Calculated properties

- Sr2Pt3AuSn4 (P-4m2): DFT (r2SCAN) reflectance (450 nm) 54 %, reflectance (550 nm) 65 %, reflectance (633 nm) 65 %, reflectance (650 nm) 65 %
- La5Pt4AuAl15 (#107): DFT (r2SCAN) reflectance (450 nm) 52 %, reflectance (550 nm) 55 %, reflectance (633 nm) 60 %, reflectance (650 nm) 60 %